Calculations on Cd4 Hg1 S4 Se1 (R3m, #160) with LAK (remark: doubtful: it includes the strain energy of another functional's geometry) yield an energy of formation of -0.74 eV/atom. Calculations on Bi4 Cl4 O1 S3 (P3m1, #156) with SevenNet-l3i5 (machine-learned potential) (remark: doubtful: it includes the strain energy of another functional's geometry) yield an energy of formation of -0.73 eV/atom. Calculations on La2RuPd (Amm2) with r2SCAN+D3(BJ) yield an energy of formation of -0.51 eV/atom. Calculations on Cu1 Ti5 (Cmmm, #65) with PET-OMat-S (machine-learned potential) yield an energy of formation of 0.01 eV/atom. Calculations on As1 Cs1 Li1 Na1 (R3m, #160) with r2SCAN yield an energy of formation of -0.57 eV/atom. Calculations on As1 Na1 S2 (C2/c, #15) with PET-OMat-S (machine-learned potential) yield an energy of formation of -0.60 eV/atom. With r2SCAN+D3(BJ), we obtain for Bi3 In1 S6 (R3m, #160) an energy of formation of -0.57 eV/atom. Calculations on Y2PdAl6 (P-3m1) with optB88-vdW (remark: doubtful: it includes the strain energy of another functional's geometry) yield an energy of formation of -0.60 eV/atom. With PBEsol, we obtain for Cd1 Cu2 Mg3 (P4/mmm, #123) an energy of formation of -0.08 eV/atom. Calculations on Au1 Ba1 In2 Si1 (I4mm, #107) with MS2 yield an energy of formation of -0.45 eV/atom. Calculations on Pb4 S1 Sr2 Te5 (C2/m, #12) with PBEsol yield an energy of formation of -0.85 eV/atom. With SCAN, we obtain for Li2Al2Se3Te (C2) (remark: doubtful: it includes the strain energy of another functional's geometry) an energy of formation of -1.13 eV/atom. With PBEsol, we obtain for Bi1 Br6 Cs1 Zn1 (P312, #149) an energy of formation of -1.15 eV/atom. Calculations on Al1 Ga1 Li2 O4 (I$\bar{4}$, #82) with r2SCAN yield an energy of formation of -2.57 eV/atom. With HSE06, we obtain for As1 Cd2 I1 (I$\bar{4}$2d, #122) an energy of formation of -0.44 eV/atom. Calculations on Ba1 Cd1 Ga1 (P6$_{3}$/mmc, #194) with HSE06 yield an energy of formation of -0.35 eV/atom. Calculations on Cl4 K2 O2 Ru1 (I4/mmm, #139) with vdW-DF-cx yield an energy of formation of -1.37 eV/atom. Calculations on Ga3 Ge1 Sr2 (Pmm2, #25) with r2SCAN yield an energy of formation of -0.64 eV/atom. With HSE06, we obtain for Ag1 Cu5 Ru2 (P4/mmm, #123) (remark: doubtful: it includes the strain energy of another functional's geometry) an energy of formation of 0.30 eV/atom. Calculations on Au3 Ca1 Ti2 (P4/mmm, #123) with r2SCAN (remark: doubtful) yield an energy of formation of -0.52 eV/atom. With vdW-DF-C09, we obtain for As3 Ga4 N1 (Cm, #8) an energy of formation of -0.26 eV/atom. Calculations on In2BNAs2 (Cm) with LDA yield an energy of formation of -0.16 eV/atom. With LDA, we obtain for C1 Ge7 (Pm, #6) an energy of formation of 0.31 eV/atom. With RPA@r2SCAN, we obtain for B1 Ta1 Te1 (R$\bar{3}$m, #166) an energy of formation of -0.54 eV/atom.